PET-OMAD-S+D3(BJ) (machine-learned potential) predicts that rhombohedral Sc2Y2AlN5 (R3m) has an E_form of -1.9 eV per atom.